Formula, Symmetry, Case, Method, Remark, "Orbital MR (B ⊥ I, Bλ = 100 T nm, three-axis average) [%]", "Orbital MR (B ⊥ I, Bλ = 1000 T nm, three-axis average) [%]", "Orbital magnetoresistance with field parallel to current (average of three axes, B times mean free path = 100 T nm) [%]", "Orbital magnetoresistance with field parallel to current (average of three axes, B times mean free path = 1000 T nm) [%]"
La4As3, "I-43d, #220", r2SCAN lattice parameters and atomic positions, PBEsol + Boltzmann transport with a constant mean free path, "not checked against measurements; without dispersion, so weakly bound layers or chains may lie too far apart", 2.6, 70, 1.4, 14